Computed values

At the r2SCAN+D3(BJ) level, AlFBrI (R3m) (fixed ScFBrI cell) shows a theoretical energy band gap of 1.6 eV.

According to HSE06, Cs2ZnMgI2Br4 (I4/mmm) has a theoretical energy band gap of 2.3 eV.

According to EAM (force field), CuAl7 (C2/m) has an atomic volume of 16 Å^3/atom.

According to PBEsol, TaRh2Ni (P4/mmm) has a bulk modulus K of 275 GPa.

According to HSEsol, Au3Cu2Ag (C2/m) has a theoretical energy band gap of 0.0 eV.

According to PBEsol, Cd4SnTe5 (I4/mmm) has a density of electronic states g(E) within roughly 0.2 eV on either side of the Fermi level of 0.315 states/eV per atom, an isotropic shear modulus μ (Hill approximation) of 24.18 GPa, a Young's modulus (Voigt–Reuss–Hill average) of 63.17 GPa, an elastic constant C11 of 84.15 GPa, an elastic constant C12 of 49.36 GPa and an elastic constant C13 of 29.73 GPa.

According to MS-PBEl, HfWTiN3 (P-3m1) has an atomic volume of 10 Å^3/atom.

According to HSE06, Cd2SnSiP4 (I-42m) has a heat of formation of -0.2 eV atom⁻¹.

At the evGW@r2SCAN level, ZnTlAlSe3Te (P1) (-1.5% biaxial strain in the (001) plane) shows a theoretical energy band gap of 1.5 eV.

According to PET-OMat-S (machine-learned potential), Hf2ZrVZn2Ga2 (C222) has a heat of formation of -0.2 eV atom⁻¹.

At the PET-OMat-S (machine-learned potential) level, Sr4AsP11 (P1) (fixed Ba4AsP11 cell) shows a minimum optical phonon frequency ω_min at the Γ point (imaginary modes negative) of 36.01 1/cm.

According to HSE06, InVO4 (I41/a) has a theoretical energy band gap of 3.2 eV.